First-principles data

Cd4HgS4Se [#160] by HISS+SOC -> theoretical band gap 1.63 eV
MoTa2(10-10) surface [#164], 11.9 Å thick film by hybrid DFT (HSE06) -> theoretical band gap 0.00 eV
CuTe3TiTl(0 1 0) surface [#11], 7.8 Å thick film by HSEsol -> theoretical band gap 1.29 eV
TaTi4WRu6 [Imm2] by DFT-PBEsol -> theoretical band gap 0.00 eV
HfSn2Se6 [P-31m], sheet, 3 layers by HSE12s -> theoretical band gap 1.11 eV
SnSe (tin selenide) [#11] by r2SCAN+rVV10 -> theoretical band gap 0.30 eV [experimental value: SnSe (orthorhombic distorted rock salt): band gap = 0.9 eV (300 K, indirect)]
AlGe2PbTi4 [#10] by DFT (r2SCAN) -> theoretical band gap 0.00 eV
RbLi2SbBr6 [R-3], (10-10) surface, 7.9 Å film by DFT (r2SCAN) -> theoretical band gap 1.99 eV